{"formula": "HoH₂Br", "sg": "R3̄m, No. 166", "xc": "r2SCAN+rVV10", "basal-plane hole effective mass [mₑ]": 0.18, "m*_h,∥c [mₑ]": 40}
{"formula": "Tl₃Y₂ScTe₆", "sg": "C2/m, No. 12", "xc": "r2SCAN+rVV10", "theoretical direct gap E_g,dir with spin-orbit coupling included [eV]": 0.82}
{"formula": "Hf₂ZrSe₆", "sg": "C2/m, No. 12", "xc": "r2SCAN+rVV10", "elastic stiffness C46 [GPa]": 21.4}
{"formula": "InVI₄", "sg": "C2/m, No. 12", "xc": "r2SCAN+U+rVV10", "partial DOS of In 5s states at E_F per eV and In atom": 0.59, "partial DOS of In 5p states at E_F per eV and In atom": 0.010, "partial DOS of V 3d states at E_F per eV and V atom": 0.10, "partial DOS of I 5p states at E_F per eV and I atom": 0.18}
{"formula": "Ba₂Sn", "sg": "Pnma, No. 62", "xc": "r2SCAN meta-GGA", "energy above the convex hull [meV per atom]": 0.0, "atomisation energy per atom [eV per atom]": 3.21, "volumetric mass density [g/cm3]": 4.90, "DFT+SOC formation energy [eV per atom]": -0.771}
{"formula": "Na2Mn(SeO4)2·2H2O", "sg": "P21/c", "xc": "HSE06 hybrid DFT", "theoretical bandgap energy [eV]": 4.10}
{"formula": "CrTiVO₆", "sg": "P4₂nm, No. 102", "xc": "r2SCAN+U", "hole effective density of states (Nv) at room temperature [per cm³]": 1.2e+20, "ΔE to next VB (same spin) [eV]": 0.00, "depth of the opposite-spin valence-band top below the VBM [eV]": 0.63}
{"formula": "CsAu₃Se₂", "sg": "P3̄m1, No. 164", "xc": "r2SCAN+rVV10", "m_e* in the ab plane [mₑ]": 0.35, "m_e* along c [mₑ]": 0.33}
{"formula": "Ag₂Zn₂F₇", "sg": "P1̄, No. 2", "xc": "r2SCAN meta-GGA", "elastic stiffness C24 [GPa]": -7.0, "elastic stiffness C25 [GPa]": 9.5, "elastic stiffness C26 [GPa]": -20.6, "elastic stiffness C34 [GPa]": -1.4, "elastic stiffness C35 [GPa]": 3.9, "elastic stiffness C36 [GPa]": -17.1}
{"formula": "Al₂O₃", "sg": "C2/c, No. 15", "xc": "r2SCAN meta-GGA", "ratio of bulk to shear moduli (K/G)": 1.75, "speed of longitudinal sound waves [km/s]": 10.2, "shear wave velocity [km/s]": 5.78, "average sound velocity [km/s]": 6.43, "Debye temperature θ_D [K]": 914, "minimal lattice thermal conductivity (k_min) [W/m·K]": 2.8, "experiment": "Al2O3 (R-3c): transverse speed of sound 6.39 km/s (ceramic, 99.6% dense, ultrasonic interferometry); Al2O3 (corundum, R-3c): longitudinal speed of sound 11.15 km/s; Al2O3 (phase not stated): Debye temperature 923 K"}
{"formula": "LaNiPtGa2", "sg": "P4/nmm", "xc": "r2SCAN meta-GGA", "partial DOS of La 5d states at E_F per eV and La atom": 0.73, "partial DOS of La 4f states at E_F per eV and La atom": 0.083, "partial DOS of Ni 3d states at E_F per eV and Ni atom": 0.58, "partial DOS of Pt 5d states at E_F per eV and Pt atom": 0.21, "partial DOS of Ga 4s states at E_F per eV and Ga atom": 0.052, "partial DOS of Ga 4p states at E_F per eV and Ga atom": 0.51}
{"formula": "AgCuIn₂Se₄", "sg": "I4̄, No. 82", "xc": "r2SCAN+rVV10", "electron occupation of the 5p subshell per indium atom": 1.6, "electron occupation of the 4p subshell per selenium atom": 4.7, "occupied Se 4p band center relative to the valence band maximum [eV]": -3.35}